Simulation summary

crystal & symmetry & case & method & remark & calculated band gap [eV] & measured \\
\hline
TaPt$_{5}$ & Cmmm & - & r2SCAN & - & 0.00 & - \\
AuAg(001) surface & Imma & thickness t = 12.1 Å & PBEsol & - & 0.00 & - \\
Y$_{7}$Pt$_{2}$Se$_{2}$(010) surface & Imm2 & thickness t = 15.1 Å & optB88-vdW & - & 0.00 & - \\
ordered YAs$_{0.25}$P$_{0.5}$Sb$_{0.25}$ & Cmmm & - & BLYP & - & 0.00 & - \\
nickel disulfide & P2$_{1}$/c & two-dimensional crystal, 4 monolayers & LDA & doubtful: the gap is so narrow that the bands may be crossed or inverted & 0.09 & bulk NiS2 (pyrite, Pa-3): band gap = 0.3 eV \\
SrGa$_{6}$(101) surface & P4/nbm & thickness t = 7.2 Å & r2SCAN & - & 0.00 & - \\
MoVS$_{4}$ & Cm & two-dimensional crystal, 1-layer slab & HSE06+D3(BJ) & - & 0.00 & - \\
LaPdMnGe$_{2}$(100) surface & I$\bar{4}$m2 & thickness t = 6.4 Å & HSE06 & - & 0.00 & - \\
CrPdAs(10$\bar{1}$0) surface & P$\bar{6}$2m & thickness t = 22.4 Å & r2SCAN & - & 0.00 & - \\
Zr$_{2}$TaMoC$_{4}$(11$\bar{2}$0) surface & R3m & thickness t = 4.8 Å & PBEsol & - & 0.00 & - \\
VHfTaC$_{3}$(100) surface & I4mm & thickness t = 7.8 Å & HSE06 & - & 0.00 & - \\
MgCo$_{4}$Ge$_{6}$(100) surface & I$\bar{4}$2m & thickness t = 9.1 Å & PBEsol & - & 0.00 & - \\
MgLaCu$_{2}$(10$\bar{1}$0) surface & P6$_{3}$/mmc & thickness t = 4.0 Å & HSE03 & - & 0.00 & - \\
silver metagermanate(100) surface & Cmc2$_{1}$ & thickness t = 14.5 Å & PBEsol & - & 0.26 & bulk Ag2GeO3 (phase not stated): band gap = 1.8 eV \\
W$_{2}$MoSiC$_{4}$(11$\bar{2}$0) surface & P3m1 & thickness t = 4.7 Å & LDA & doubtful: the gap is so narrow that the bands may be crossed or inverted & 0.11 & - \\
SrAuBi$_{2}$ & - & thin (100)-oriented layer, ca. 7 Å thick, in the ordered crystal's own setting, outermost Sr sites occupied by Eu & HSE06 & - & 0.00 & - \\
Ba4Sr3CaTe8 & R-3m & - & r2SCAN+rVV10 & - & 1.93 & - \\
Ti$_{2}$MoAu(110) surface & P4/mmm & thickness t = 6.8 Å & HSE06 & - & 0.00 & - \\
V$_{2}$MoS$_{6}$ & C2/m & - & HSE06+D3(BJ) & - & 0.00 & - \\
NbW$_{2}$Mo$_{4}$(110) surface & Fmmm & thickness t = 5.1 Å & HSE06 & - & 0.00 & - \\
InGeO3 & P-31m & (10-10) surface, 18.5 Å film & HSE06 & - & 2.57 & - \\
CaCo$_{2}$Si$_{2}$N(100) surface & I4/mmm & thickness t = 3.7 Å & HSE06 & - & 0.00 & - \\
Mn$_{3}$Fe$_{2}$Co$_{2}$(11$\bar{2}$0) surface & R$\bar{3}$m & thickness t = 6.1 Å & PBEsol+DMFT & - & 0.00 & - \\
LaYAuZn(110) surface & P4mm & thickness t = 7.7 Å & PBEsol & - & 0.00 & - \\
La$_{2}$ZrScBiSb & Imm2 & - & PBEsol & - & 0.00 & - \\
Y2PtSi & Amm2 & (010) surface, 4.0 Å film & r2SCAN+SOC & - & 0.16 & - \\
NiAs-type cobalt monosulfide(10$\bar{1}$0) surface & - & thickness t = 11.4 Å & HISS & - & 0.00 & - \\
Mg$_{4}$PtPdGe$_{2}$ & - & thin (11$\bar{2}$0)-oriented layer, approximately 9 Å thick & HSE06 & - & 0.00 & - \\
Au$_{4}$Al$_{3}$(110) surface & I4/mmm & thickness t = 7.3 Å & SCAN+rVV10 & - & 0.00 & - \\
Ba$_{2}$PbF$_{6}$(100) surface & Immm & thickness t = 4.3 Å & HSE06 & - & 6.33 & - \\
LaAuSn & P63mc & (11-20) surface, 7.1 Å film & HSE03 & - & 0.00 & - \\
ε-cobalt monosilicide & - & - & r2SCAN & - & 0.00 & - \\